{"formula": "HfCl4 adsorbed on the clean Ti(0001) surface", "case": "molecular adsorption, coverage 0.84 nm⁻²", "xc": "r2SCAN+rVV10", "remark": "may include a change of the slab's magnetic state; the slab's magnetism is unchecked; the slab's magnetism is probably much exaggerated; at best metastable, as a reacted form is lower in r2SCAN+rVV10", "min. d(Hf–Ti), adsorbate Hf to surface Ti [Å]": 2.55, "min. d(Cl–Ti), adsorbate Cl to surface Ti [Å]": 2.49, "largest Δd(Hf-Cl) on adsorption [Å]": 0.293}